Simulation summary

monoclinic Lu<sub>2</sub>BiAsO<sub>8</sub> (C2) ((001) in-plane biaxial strain of +2.4%) was studied in r²SCAN (remark: doubtful: the cells may differ in a second way, such as a distortion that only some of them made, so their differences needn't come from the stated change), where its lattice constant c equals 5.220 Å, its density equals 8.535 g/cm³, its mean distance to the nearest neighbour equals 1.930 Å, its longest distance from As to its first shell of neighbours equals 1.730 Å and its strain normal to the (001) plane equals -2.266 %.

rhombohedral MgZnSSe (R3m) ((10-10) in-plane biaxial strain of -0.8%) was studied in r²SCAN, where its lattice constant c equals 19.44 Å, its density equals 3.702 g/cm³, its mean distance to the nearest neighbour equals 2.387 Å, its shortest distance from Zn to its first shell of neighbours equals 2.330 Å, its longest distance from Zn to its first shell of neighbours equals 2.460 Å and its strain normal to the (10-10) plane equals 0.707 %.

Within r²SCAN, Hg3Zn3SeTe5 (P3m1) (at 1.5 GPa) (remark: doubtful: two programs disagree under PBEsol) is found to have a lattice constant c of 21.83 Å.

Within r²SCAN, trigonal NaCaLaBr<sub>6</sub> (P3) ((11-20) in-plane biaxial strain of -0.75%) is found to have a lattice constant c of 4.539 Å, a density of 4.473 g/cm³, a mean distance to the nearest neighbour of 3.049 Å, a shortest distance from Ca to its first shell of neighbours of 3.095 Å, a longest distance from Ca to its first shell of neighbours of 3.225 Å and a strain normal to the (11-20) plane of 0.826 %.

BaNiO3 (P63mc) (+0.8% uniaxial strain along [1-100]) was studied in GGA-PBEsol, where its lattice constant c equals 4.788 Å, its density equals 6.228 g/cm³, its mean distance to the nearest neighbour equals 2.053 Å, its shortest distance from O to its first shell of neighbours equals 1.866 Å, its longest distance from O to its first shell of neighbours equals 1.870 Å and its mean transverse strain equals -0.174 %. As measured, unstrained BaNiO3 (BaNiO3 type, hexagonal, P63mc) has c = 4.832 Å.

Sn2F3Cl (Cmcm) was studied in r²SCAN (remark: doubtful: two programs disagree under PBEsol), where its lattice constant c equals 8.774 Å and its mean distance from the Cl site to its 15 nearest neighbours equals 3.588 Å.

Within r²SCAN, LaK2RbCl6 (R3, No. 146) (+3% uniaxial strain along [0001]) (remark: doubtful: two programs disagree under PBEsol) is found to have a lattice constant c of 20.96 Å.

Within r²SCAN, rhombohedral Rb<sub>2</sub>InBiCl<sub>6</sub> (R3) (remark: doubtful: two programs disagree under PBEsol) is found to have a lattice constant c of 19.30 Å.

Within GGA-PBEsol, hexagonal AuGe (P6<sub>3</sub>/mmc) (remark: doubtful) is found to have a lattice constant c of 5.541 Å.

trigonal NiCu<sub>3</sub>In<sub>2</sub> (P-3m1) ((10-10) in-plane biaxial strain of -1.2%) was studied in r²SCAN, where its lattice constant c equals 5.346 Å, its density equals 9.299 g/cm³, its mean distance to the nearest neighbour equals 2.609 Å, its shortest distance from In to its first shell of neighbours equals 2.597 Å, its longest distance from In to its first shell of neighbours equals 3.212 Å and its strain normal to the (10-10) plane equals 2.070 %.

karelianite (vanadium sesquioxide) ((10-10) in-plane biaxial strain of -1.2%) was studied in r²SCAN, where its lattice constant c equals 13.85 Å, its density equals 5.005 g/cm³, its mean distance to the nearest neighbour equals 1.951 Å, its shortest distance from V to its first shell of neighbours equals 1.948 Å, its longest distance from V to its first shell of neighbours equals 2.072 Å and its strain normal to the (10-10) plane equals 1.864 %. Experiment gives unstrained V2O3 (R-3c) a density of 4.84 g/cm³. Experiment gives unstrained V2O3 (corundum, R-3c) c = 14.002 Å (298 K).

Within r2SCAN+rVV10, hexagonal boron nitride (+0.75% [1-100] uniaxial strain) (remark: doubtful) is found to have a lattice constant c of 6.525 Å. Experiment gives unstrained BN (hexagonal (h-BN), P63/mmc) a = 2.504, c = 6.661 Å.